Computed values

cubic Th6In2O(1 0 0) surface [Fm-3m] was studied in r2SCAN meta-GGA, where its surface energy equals 1.04 J/m2.
Within r2SCAN meta-GGA, tetragonal Li2SrHfO4(1 0 1) surface [I-42m] is found to have a surface energy of 0.95 J/m2.
monoclinic ordered TlCuZr0.5Ti0.5Te3(1 0 0) surface [C2/m] was studied in DFT (PBEsol), where its surface energy equals 0.14 J/m2.
Within r2SCAN meta-GGA, hexagonal Hf6NiAlSb(11-21) surface [P-6] (no spin) is found to have a surface energy of 1.89 J/m2.
Within r2SCAN meta-GGA, the (10-12) surface of ZnCr4Se3S [P-31m] is found to have a surface energy of 0.58 J/m2.
The (100) surface of PbHg4CdZn3Sn3O16 [P2] was studied in r2SCAN meta-GGA, where its surface energy equals 1.03 J/m2.
Within r2SCAN meta-GGA, the (101) surface of Zr3P [I-4] is found to have a surface energy of 1.84 J/m2.
Within r2SCAN meta-GGA, tetragonal Ti3P(0 0 1) surface [P42/n] is found to have a surface energy of 2.15 J/m2.
The (001) surface of InSnTe2 [P4/mmm] was studied in r2SCAN meta-GGA, where its surface energy equals 0.22 J/m2.
Within DFT (PBEsol), orthorhombic Lu2Ti4Ga3N3(0 2 1) surface [Cmcm] is found to have a surface energy of 1.97 J/m2.
A (1 1 0) slab of gallium arsenide (GaAs) was studied in r2SCAN meta-GGA, where its surface energy equals 0.72 J/m2. In experiments on it, the surface energy is 0.73 J/m² (single crystal, (110) face, indentation bend fracture).
hexagonal Y3Ni2IrAl3(11-20) surface [P-62m] (no spin) was studied in r2SCAN meta-GGA, where its surface energy equals 1.46 J/m2.
Within r2SCAN meta-GGA, monoclinic ZnCr3O4(1 0 -1) surface [Cm] (remark: perhaps lowered by a distortion) is found to have a surface energy of 0.43 J/m2.
Within r2SCAN meta-GGA, the (11-20) surface of Ta3Re3Co2B [P-62m] is found to have a surface energy of 3.14 J/m2.
Within r2SCAN meta-GGA, tetragonal Ru4Be3Si(1 0 2) surface [P4/mmm] is found to have a surface energy of 2.73 J/m2.
Within r2SCAN meta-GGA, orthorhombic Ta3CoB5(1 1 3) surface [Amm2] is found to have a surface energy of 2.51 J/m2.
Within r2SCAN meta-GGA, the (10-11) surface of Hf6PtSb2 [P-62m] is found to have a surface energy of 1.86 J/m2.
Within r2SCAN meta-GGA, the (010) surface of MgZr3N [Cmcm] is found to have a surface energy of 1.26 J/m2.
hexagonal ZrTa2B6(0001) surface [P6/mmm] was studied in r2SCAN meta-GGA, where its surface energy equals 2.97 J/m2.
tetragonal SrBeSiO4(1 1 0) surface [P4122] was studied in r2SCAN meta-GGA (remark: perhaps lowered by a distortion), where its surface energy equals 1.07 J/m2.
orthorhombic V5B6(1 1 2) surface [Pmma] was studied in r2SCAN meta-GGA, where its surface energy equals 3.28 J/m2.
cubic ScHf3N4(1 0 0) surface [Pm-3m] was studied in r2SCAN meta-GGA, where its surface energy equals 1.62 J/m2.
Within r2SCAN meta-GGA, cubic LuRu2Ga(3 1 1) surface [Fm-3m] is found to have a surface energy of 1.56 J/m2.
orthorhombic ThNi4Al(2 0 1) surface [Cmmm] (no spin) was studied in r2SCAN meta-GGA, where its surface energy equals 1.89 J/m2.
Within r2SCAN meta-GGA, tetragonal Na3CuTa4O12(1 1 2) surface [P42/nmc] (remark: perhaps lowered by a distortion) is found to have a surface energy of 1.39 J/m2.
Within r2SCAN meta-GGA, hexagonal Y3NiIr2Al3(21-30) surface [P-62m] (no spin) is found to have a surface energy of 1.54 J/m2.
Within r2SCAN meta-GGA, the (101) surface of PbZn8Sn3O16 [P2] (remark: may be polar) is found to have a surface energy of 1.24 J/m2.
orthorhombic BeZnGa4SnGeP8(0 1 0) surface [Pmn21] was studied in r2SCAN meta-GGA, where its surface energy equals 0.78 J/m2.
Within r2SCAN meta-GGA, rhombohedral NbW9(01-12) surface [R-3m] is found to have a surface energy of 3.94 J/m2.
Within r2SCAN meta-GGA, tetragonal Hf3P(3 0 1) surface [I-4] is found to have a surface energy of 2.06 J/m2.
The (011) surface of Sc3P [Pnma] was studied in r2SCAN meta-GGA, where its surface energy equals 1.40 J/m2.
orthorhombic Zr4Ta5Os2Al(0 1 1) surface [Amm2] was studied in r2SCAN meta-GGA, where its surface energy equals 2.32 J/m2.